Simulation summary

Within B2GP-PLYP-D3(BJ)//ωB97X-D3(BJ), the reaction SeH(SiH3)(g) + e⁻ → SeH⁻(g) + SiH3(g) (remark: not checked against measurements) is found to have a minimum energy thermochemically required for the reaction at 0 K of 1.12 eV. Within rev-vdW-DF2, SiH2(NEt2)2 adsorbed on bare NiSi(010), in the setting Pnma, whose b is the shortest axis (adsorbed without dissociation, 0.44/nm²) (remark: not checked against measurements; the thin slab distorts; the surface is metastable, as it has a lower form) is found to have an adsorption energy E_ads (negative = exothermic) of -2.26 eV. Cleavage fracture on (110) planes in cadmium telluride CdTe (space group F-43m, cubic) (interlayer spacing 2.32 Å at the cut, mixed Cd/Te termination on both faces) was studied in r²SCAN (remark: on a k-mesh that may miss the band edges), where its calculated E_g with the two halves rigidly pulled apart by 0.15 Å equals 1.13 eV, its calculated E_g with the two halves rigidly pulled apart by 0.3 Å equals 1.10 eV, its calculated E_g with the two halves rigidly pulled apart by 0.45 Å equals 1.07 eV, its calculated E_g with the two halves rigidly pulled apart by 0.6 Å equals 1.05 eV, its calculated E_g with the two halves rigidly pulled apart by 0.8 Å equals 1.02 eV and its calculated E_g with the two halves rigidly pulled apart by 1.05 Å equals 1.00 eV. Within scalar-relativistic r2SCAN, a neutral Nb atom interacting with a neutral Tc atom in vacuum (lowest electronic state obtained, classical binary collision, repulsive part of the potential only, technetium on niobium at rest, incident energy in the lab frame) (remark: not checked against measurements) is found to have a stopping cross section due to elastic nuclear collisions at 205 eV of 444 eV Å², a stopping cross section due to elastic nuclear collisions at 616 eV of 910 eV Å², a stopping cross section due to elastic nuclear collisions at 2054 eV of 1780 eV Å² and a stopping cross section due to elastic nuclear collisions at 6161 eV of 2820 eV Å². a neutral Co atom interacting with a neutral Bi atom in vacuum (minimum-energy electronic state among those found) was studied in scalar-relativistic r2SCAN, where its ΔE from the lowest to the next-lowest electronic configuration found at R = 0.8 Å equals 0.08 eV, its ΔE from the lowest to the next-lowest electronic configuration found at R = 0.9 Å equals 0.24 eV, its ΔE from the lowest to the next-lowest electronic configuration found at R = 1 Å equals 0.10 eV, its ΔE from the lowest to the next-lowest electronic configuration found at R = 1.1 Å equals 0.41 eV, its ΔE from the lowest to the next-lowest electronic configuration found at R = 1.3 Å equals 0.68 eV and its ΔE from the lowest to the next-lowest electronic configuration found at R = 1.4 Å equals 0.18 eV. the conversion of adsorbed Co(tmeda)Cl2 and adsorbed AlCl2 to adsorbed Co(tmeda)Cl and adsorbed AlCl3 on the Al/Co termination of CoAl(110) (tmeda: tetramethylethylenediamine) was studied in rev-vdW-DF2 (remark: this method missed its lab check; a lower minimum lies just before the saddle; only an estimate, as no saddle converged; the top lies below the separated reactants or products), where its activation energy relative to the separately adsorbed reactants equals -0.13 eV. the surface reaction Rh(CH3C(CH2)CH3)(PF3)2(ads) → Rh(PF3)2(ads) + CH3C(CH2)CH3(ads) on RhAl(110) with mixed Al/Rh termination was studied in harmonic transition-state theory on rev-vdW-DF2 (remark: this method missed its lab check on barriers; no saddle was found on the path), where its lg(k_rev/s⁻¹) at 300 °C, site-normalised, unit coverages equals 9.1. An O atom (bonded to 4 Hf at 2.09 to 2.58 Å; 2.4 Å from the defect's centre; 4.0 Å into the amorphous HfO2 from the electrode's outer plane) at an O vacancy (4.5 Å into the amorphous HfO2 from the electrode's outer plane) in a stack of a-HfO2 and a-SiO2 between two TiN(001) electrodes (+1.7 O/nm²) was studied in PBEsol ΔSCF on r2SCAN geometries (remark: atoms' shifts narrowly missed their lab check; one small model of the interface; a lower structure may be missing; the oxide's binding energies are probably too high), where its O 1s XPS peak position in binding energy (E_F = 0, calibrated to one measured peak) equals 531.30 eV.